Simulation summary

compound	space group	system	experiment	theory	remark	result
LiAsSe₂	P4/mmm	-	-	PBE	doubtful	D(E) averaged from about 0.2 eV below to about 0.2 eV above EF 0.165 states/eV per atom
PbBi2Te4	-	sheet	-	HSEsol	-	conduction band minimum below the vacuum level 4.4 eV
AuSbAsBr	R3m	-	-	TPSS	-	D(E) averaged from about 0.2 eV below to about 0.2 eV above EF 0.623 states/eV per atom; Fermi velocity averaged over the Fermi surface 5.335 10⁵ m/s
Al₂RhRu	Fm3̄m	keeping the RuCoAl₂ lattice	-	PBE	-	mean nearest-neighbour distance 2.541 Å; mean distance d_avg of the 8 nearest atoms from the Rh site 2.541 Å
WMoS6	Amm2	-	-	r2SCAN	-	formation energy from the elements -0.3 eV per atom
Y2Sc3InN6	Cm	-2.4% biaxial strain in the (001) plane	-	PBE	-	average volume per atom 12 A^3/atom
2H-stannic sulfide	-	shear strain of +1.5% between the [112̄0] and [11̄00] directions	-	PBE+D3(BJ)	-	mean nearest-neighbour distance 2.572 Å; minimum first-shell coordination distance d_min of S 2.572 Å; maximum distance from S to its first-shell neighbors 2.592 Å
Zn₂MgCdSe₄	P4̄2m	+2.4% biaxial strain parallel to (110), zero out-of-plane strain	-	PBE	-	wavenumber of the lowest-lying optical phonon at the Brillouin zone centre (negative if imaginary) 59.88 1/cm
AlB₂N₃	Cmcm	under 8 GPa	-	rev-vdW-DF2	-	lattice constant a 2.652 Å; b lattice parameter 14.30 Å; c 5.770 Å; density ρ 2.751 g/cm^3; mean nearest-neighbour distance 1.479 Å; minimum first-shell coordination distance d_min of Al 1.712 Å
BiHgS₂	P3m1	-	-	vdW-DF-cx	-	D(E) averaged from about 0.2 eV below to about 0.2 eV above EF 0.421 states/eV per atom; Fermi velocity averaged over the Fermi surface 4.303 10⁵ m/s
RuZrHfN₃	P3̄m1	-	-	revPBE	-	calculated energy band gap 0.0 eV
tin(II) oxide	Pmn2₁	+1% biaxial strain parallel to (010), zero out-of-plane strain	unstrained SnO (P4/nmm): smallest direct gap = 2.27 eV	HSE06@PBE	-	calculated lowest direct bandgap 2.652 eV
As₈S₉	R3̄m	-	As8S9 (alacranite, P2/c): density = 3.43 g/cm³ (calculated from cell, X-ray cell)	PBE+D3(BJ)	-	density ρ 4.345 g/cm^3; mean nearest-neighbour distance 2.524 Å; lattice constant a 3.623 Å; c 89.56 Å; average distance from the S site to the atoms in its nearest-neighbour shell 2.673 Å
TaSi₅C₅Sn	P3	under uniaxial strain of -1.5% in the [112̄0] direction	-	PBE	-	average volume per atom 12 A^3/atom
Mg₂BaSb₂	P3̄m1	-	-	rev-vdW-DF2	-	bulk modulus B 36 GPa
B₅Sb₃As₂	Imm2	-	-	r2SCAN	-	orientationally averaged effective hole mass (harmonic average) 0.218 mₑ